{"compound": "TiNbNi2Si4", "space_group": "P4mm", "system": "substitutional germanium impurity at the silicon site (site 2 of 3), substituted fraction x = 1/16", "method": "DFT (r2SCAN)", "density of states within about 0.4 eV of the Fermi level [states/eV per atom]": 0.630}
{"compound": "Y8GaSb3Te4", "space_group": "R-3m", "method": "DFT (PBEsol)", "density of states within about 0.4 eV of the Fermi level [states/eV per atom]": 0.321}